Simulation summary

formula & symmetry & theory & formation energy [eV/atom] & experimental value \\
\hline
Sr$_{5}$Ag$_{2}$O$_{8}$ & I4/mmm, No. 139 & r2SCAN & -2.12 & - \\
Ca2Ni2Cu & Immm & r2SCAN & -0.10 & - \\
NaCu(SO4)F & C2/c & r2SCAN+U & -1.77 & - \\
Al$_{2}$GeS & I-42d, No. 122 & r2SCAN & -0.51 & - \\
1T-TiTe2 & P-3m1 & vdW-DF-cx & -0.72 & formation enthalpy -50.9 kcal/mol \\
HfTaC$_{2}$ & R-3m, No. 166 & r2SCAN+rVV10 & -0.97 & - \\
Sb$_{2}$TeBr & R-3m, No. 166 & HSEsol & -0.25 & - \\
KPt$_{2}$S$_{3}$ & R-3m, No. 166 & r2SCAN & -0.81 & - \\